PBE+rVV10L gives SnSi4Ge5 (Cm, monoclinic) (uniaxial strain ε = +0.8% along [001]) (remark: doubtful: the gap is so narrow that the bands may be inverted) an average electron effective mass of 0.24 m_e.
GFN1-xTB (tight binding) predicts that SnSi7C8 (R3m, rhombohedral) (uniaxial strain ε = +1% along [11-20]) (remark: doubtful) has an average electron effective mass of 0.71 m_e.
GGA-PBEsol gives NaBO2 (P21/c, monoclinic) an average electron effective mass of 0.60 m_e.
r²SCAN gives HfWO5 (I4mm) an average electron effective mass of 0.48 m_e.
GGA-PBE gives InGa3O6 (Cm) an average electron effective mass of 0.19 m_e.
GGA-PBE predicts that Al2Ga2P3As (Pm, monoclinic) (uniaxial strain ε = -1.6% along [100]) has an average electron effective mass of 0.30 m_e.
r2SCAN+rVV10 gives HfS3 (P21/m) (+4.5% biaxial strain in the (001) plane, other dimensions held) an average electron effective mass of 0.68 m_e.
GGA-PBE predicts that Ge2HfTiO6 (P4/mmm, tetragonal) has an average electron effective mass of 0.27 m_e.
GLLB-SC predicts that GaB3N3P (Pmm2, orthorhombic) (at p = 8 GPa) (remark: doubtful) has an average electron effective mass of 0.57 m_e.
GGA-PBEsol predicts that Sc2GaAl3N6 (Cm, monoclinic) (+1% [100] uniaxial strain, lateral dimensions fixed) has an average electron effective mass of 0.44 m_e.
GGA-PBE gives a nanosheet of WMoTe4 (-1.2% in-plane biaxial strain) an average electron effective mass of 0.48 m_e.
LDA predicts that Sc4InN5 (Immm, orthorhombic) (uniaxial strain ε = +1.2% along [001]) has an average electron effective mass of 0.28 m_e.
GGA-PBEsol predicts that Cd5S2Se2Te (I-4m2, tetragonal) (uniaxial strain ε = -4.5% along [001]) has an average electron effective mass of 0.06 m_e.
GGA-PBE predicts that Rh2O3(II)-type Ga2O3 has an average electron effective mass of 0.21 m_e. Experiment gives Ga2O3 (β, C2/m) an electron mass of 0.28 m_e (single crystal, approximate).
PBEsol+D3 predicts that Zn4S3Te (P3m1, trigonal) has an average electron effective mass of 0.15 m_e.
GGA-PBEsol gives a nanosheet of Sn6MgZnO8 (+2% in-plane biaxial strain) an average electron effective mass of 0.48 m_e.